Calculated properties

Formula  Symmetry  Functional  Remark  Result
cadmium nickel oxide CdNi4O8  R-3m, #166  r²SCAN+U shifted to the HSE06 gap  -  refractive index at 589 nm (across c) 3.04; refractive index at 589 nm (along c) 2.52
Pt-Cu-Sn compound Pt2CuSn  I4/mmm, #139  r2SCAN  -  colour CIELAB (L*) 75; colour CIELAB (a*) 2; colour CIELAB (b*) 0.00; colour CIELAB (C*) 2
Ti3PN2  P63/mmc, #194  r2SCAN  metallic, and in good metals electrons carry most of the heat  bulk over shear modulus 1.72; longitudinal sound speed 9.04 km/s; transverse sound speed 5.18 km/s; mean sound speed 5.75 km/s; Debye temperature 765 K; minimum lattice thermal conductivity 2.2 W/(m K)
silver copper platinum oxide Ag2CuPtO4  P2/m, #10  r2SCAN  -  bulk over shear modulus 4.37; longitudinal sound speed 4.62 km/s; transverse sound speed 1.93 km/s; mean sound speed 2.19 km/s; Debye temperature 276 K; minimum lattice thermal conductivity 0.85 W/(m K)
Hf-Nb-Mo compound HfNb2Mo8  C2/m, #12  r2SCAN  -  states at the Fermi level 0.49 per eV per atom
Ti-Pt-Ga-Bi compound Ti2Pt2GaBi  I-42d, #122  r2SCAN  -  mean electron effective mass 0.99 electron masses
Ta-Pd-Al compound Ta2Pd8Al  Immm, #71  r2SCAN  -  unscreened plasma energy of free electrons 3.18 eV; least unscreened plasma energy over polarisations 1.89 eV; lowest plasmon 22.49 eV; sunlight absorbed by an opaque piece 44 %; daylight through a 10 nm film 15 %; width of hyperbolic range 0.00 eV
C9H12F9OP  R3c  r²SCAN+rVV10 shifted to the HSE06 gap  -  refractive index at 589 nm (across c) 1.50; refractive index at 589 nm (along c) 1.51